crystal	case	theory	remark	result
amorphous SiO2 with 4.1 OH per nm²	reaction OctSH → C8H17S* + H* (by S-H scission, opening one of the surface's Si-O bonds; OctSH = 1-octanethiol), 2.90 nm² cell	r²SCAN+rVV10	one patch of a glass that a learned potential made; the slab has a lower form	net Bader charge of the reacting Si atom at the TS 3.25 e; net Bader charge of the reacting O atom at the TS -1.56 e; net Bader charge of the reacting S atom at the TS -0.57 e; net Bader charge of the reacting H atom at the TS 0.49 e
amorphous Si3N4 with 4.3 NH2 and 4.3 NH per 100 Å² of surface	reaction [CHO2]* + MoCl5 → Cl* + [CHO2]MoCl4 at a full inhibitor layer of HCOOH (bound by HCOOH + NH2* → CHO2* + NH3; 4.3 per nm²), 1.16 nm² surface unit cell	r²SCAN+rVV10	one patch of a glass that a learned potential made; the slab has a lower form	net Bader charge of the reacting Si atom at the TS 3.09 e; net Bader charge of the reacting O atom at the TS -1.25 e; net Bader charge of the reacting Mo atom at the TS 2.16 e; net Bader charge of the reacting Cl atom at the TS -0.57 e